Calculated properties

tetragonal Zr$_{4}$CuAs (P4/mcc, #124)
functional: MACE-MPA-0 (machine-learned potential)
volume: 19.6 Å3/atom

tetragonal ordered Hf$_{1.5}$Ti$_{0.5}$Pd (P4mm, #99)
functional: SG4
theoretical bandgap: 0.00 eV

tetragonal LaPdAuGe$_{2}$ (P4/nmm, #129)
functional: PET-MAD-S 1.6 (machine-learned potential)
softest optical mode frequency at q = 0 (negative if unstable): 51.81 cm⁻¹

Cd3SSeTe (P63mc, no. 186)
functional: mBEEF
average electron effective mass: 0.12 mₑ

TiCu2Al (Fm-3m), (110) surface, 6.3 Å film
functional: r2SCAN+D3(BJ)
DOS within ~0.2 eV of E$_{F}$: 0.790 states/eV per atom

beta-strontium orthosilicate, Rb$_{Sr}$ defect (8-fold site), 1 in every 8 substituted
functional: SCAN+rVV10
remark: doubtful: it includes the strain energy of another functional's geometry
substitution energy: 5.58 eV

rhombohedral CoGaB$_{2}$O$_{6}$ (R-3, #148), Sn$_{Ga}$ defect, 1 in every 4 substituted
functional: DD-r2SCANH
remark: doubtful
theoretical widest gap in the density of states around E$_{F}$: 1.047 eV

Y4AuAl3 (P4/mmm), neutral Y vacancy (14-fold site), 32-atom cell
functional: r2SCAN+SOC
DOS within ~0.4 eV of E$_{F}$: 0.501 states/eV per atom

monoclinic ordered Ga$_{0.8}$Al$_{0.2}$P$_{0.4}$Sb$_{0.6}$ (Cm, #8), N$_{P}$ defect (next to 1 Al and 3 Ga), 1 in every 6 substituted
functional: r2SCAN+D3(BJ)
substitution energy: 1.54 eV

trigonal ordered W$_{0.5}$Mo$_{0.5}$Si$_{2}$C$_{3}$ (P3m1, #156), neutral V$_{C}$ defect (site 2 of 6), 48-site supercell
functional: DFT-HSE06
DOS within ~0.4 eV of E$_{F}$: 0.242 states/eV per atom

monoclinic Au$_{4}$Ag$_{3}$Sn$_{2}$ (1 0 0) surface (C2/m, #12), 13.1 Å thick layer
functional: DFT (LDA)
DOS within ~0.2 eV of E$_{F}$: 0.309 states/eV per atom

trigonal CdZn$_{5}$S$_{4}$Te$_{2}$ (P3m1, #156), neutral Te$_{Zn}$ defect (site 4 of 5), pure-element reservoirs, 36-atom supercell
functional: r2SCAN+SOC
remark: doubtful: it includes the strain energy of another functional's geometry
defect formation enthalpy ΔH$_{f}$: 3.15 eV

BaMg2AgSi (I4mm), neutral Si-on-Ag antisite, 25-atom cell, from the pure elements
functional: vdW-DF-cx
remark: doubtful: it includes the strain energy of another functional's geometry
defect formation enthalpy ΔH$_{f}$: -0.49 eV

Au8Cu (I4/mmm)
functional: DFT-r2SCAN
unit cell dimension a: 8.748 Å
c: 3.984 Å
density: 17.86 g/cc
nearest-neighbor distance averaged over all atoms: 2.833 Å
shortest nearest-neighbor distance: 2.820 Å

MgZr2Au3 (P4/mmm), (101) surface, 11.9 Å film
functional: vdW-DF3-opt2
DOS within ~0.2 eV of E$_{F}$: 0.842 states/eV per atom

orthorhombic Cs$_{2}$NiPo$_{2}$ (Immm, #71)
functional: DFT-PBEsol
volume: 38.0 Å3/atom